{"formula": "SiGeC14", "sg": "Imm2", "case": "+0.75% biaxial strain in the (100) plane", "xc": "DFT-PBE", "calculated smallest direct gap [eV]": 1.392}
{"formula": "rutile TiO2", "sg": "P42/mnm", "case": "-1% uniaxial strain along [100]", "xc": "DFT-PBE", "energy relative to the unstrained cell [meV/atom]": 0.478, "uniaxial stress, positive in tension [GPa]": -1.387}